Simulation summary

* Cu2InAlO4 (P2/m), substitutional N on the O site (N_O) (next to 1 Al, 1 Cu and 2 In), 1 in 16: DFT (PBEsol) net μ_spin per cell 0.999 μB, maximum local spin moment 0.133 μB
* Au3Ag12Cu (P4/mmm): PBEsol+D3(BJ) (remark: doubtful) DOS within ~0.4 eV of E_F 0.294 states/eV per atom
* Ba2Mg2PbGe (Imma): optB88-vdW formation energy from the elements -0.6 eV atom⁻¹
* LaIr2Ge2 (P4/nmm), neutral Ge vacancy (4-fold site), 30-atom cell: HISS DOS within ~0.4 eV of E_F 0.406 states/eV per atom
* Mg6AuBi2 (P-62m), (10-10) surface, 6.6 Å film: r²SCAN+SOC (remark: doubtful: it includes the strain energy of another functional's geometry) specific surface energy 0.5 J m⁻²
* Mg2ScAu4Al (R-3m), neutral Al vacancy, 32-atom cell: DFT (r2SCAN) DOS within ~0.4 eV of E_F 0.400 states/eV per atom
* Mg3GaAlN4 (Cc), neutral Ga vacancy (V_Ga), 36-atom cell: BEEF-vdW maximum local spin moment 0.294 μB
* La4Pd2Ag5(100) (P2/m), 7.4 Å film: r²SCAN+SOC electron work function 3.7 eV
* Hf4Co7Ge6 (Im-3m), substitutional W on the Co site (W_Co) (6-fold site), 1 in 14: r²SCAN+rVV10 DOS within ~0.4 eV of E_F 0.437 states/eV per atom
* InAl6N7 (Imm2), substitutional Mg on the Al site (Mg_Al) (site 2 of 3), 8.33% Mg: DFT (r2SCAN) net μ_spin per cell 1 μB, maximum local spin moment 0.228 μB
* Y2CI2 (P-3m1), ultrathin sheet, 3 layers: rVV10 conduction-band effective mass 0.34 m_0
* CoGa2Al6(001) (Immm), 18.7 Å film: TM DOS within ~0.2 eV of E_F 0.362 states/eV per atom
* AgGaSe2O8 (C2/m): DFT (PBEsol) bulk modulus B_0 45 GPa
* In4Sb3P (P-43m): MACE-MPA-0 (machine-learned potential) polycrystalline longitudinal sound velocity 3.584 km/s, transverse elastic wave velocity in the polycrystal 1.838 km/s, Θ_D (elastic) 190.1 K
* Cr3Ir (Pm-3n), substitutional Mo on the Ir site (Mo_Ir), 1 in 8: DFT (r2SCAN) substitution energy E_sub 0.9 eV
* Cd4HgS3Te2 (Cm), P substituting for Te (site 1 of 2), 1 in 6: vdW-DF (remark: doubtful: it includes the strain energy of another functional's geometry) substitution energy E_sub 1.1 eV
* Rb4PtAsP (C2/m): WC (remark: doubtful: it includes the strain energy of another functional's geometry) ΔH_mix relative to Rb4PtAs2 (R-3m) and Rb4PtP2 (R-3m) -1.139 meV atom⁻¹
* YFeF6(100) (C2/m), 10.5 Å film: DFT (PBEsol) CBM depth below vacuum 7.5 eV
* Ni2CuAl4 (C2/m): DFT (PBEsol) bulk modulus B_0 136 GPa
* ordered CdSe0.625Te0.375 (P3m1), neutral Se vacancy (V_Se) (site 3 of 5), 48-atom cell: hybrid DFT (HSE06) calculated max. energy gap near E_F 1.089 eV, calculated gap between the highest occupied and lowest unoccupied levels 1.089 eV
* BaCu2GaS4(100) (I-42m), 9.5 Å film: hybrid DFT (HSE06) (remark: doubtful: the cell's symmetry or starting geometry may have kept it from a lower structure) electron work function 5.7 eV
* Mg3Se2Te(010) (Cc), 19.4 Å film: HISS calculated direct band gap 3.717 eV
* IrCo(11-20) (P-6m2), 7.9 Å film: DFT (r2SCAN) calculated bandgap 0.0 eV
* Ba2ZnS3 (Pnma), neutral S vacancy (V_S) (site 2 of 3), 48-atom cell, from the pure elements: DFT (PBEsol) formation energy E_f 3.5 eV